Simulation summary

Q: What does transition-state theory on rev-vdW-DF2//r2SCAN+rVV10 give for tetrakis(tert-butoxo)hafnium adsorbed on a full inhibitor layer of pyridine (bound by pyridine → pyridine*; 2.5 per nm²), less one molecule per cell, on clean Ru(0001) (1.57 nm² periodic slab, gas held at 10 Pa) (remark: not checked against measurements; with estimated vibrations)?
A: The base-10 logarithm of the equilibrium fractional coverage of the intact adsorbate at 250 °C, without reactions is -10.2.

Task: estimate the transition-state theory on HSE06-D3(BJ)//r2SCAN+rVV10 result for bis(ethylcyclopentadienyl)ruthenium adsorbed on a full inhibitor layer of butylphosphonic acid (bound by BuPO3H2 + OH* → PC4H10O3* + H2O; 5.4 per nm²) on a-Al₂O₃ with a surface OH coverage of 7.2 per nm² (1.11 nm² periodic slab, gas held at 10 Pa) (remark: not checked against measurements; one patch of a glass that a learned potential made; the reference layer relaxed to a lower form; the slab has a lower form; with estimated vibrations).
Answer: base-10 logarithm of the equilibrium fractional coverage of the intact adsorbate at 250 °C, without reactions -8.1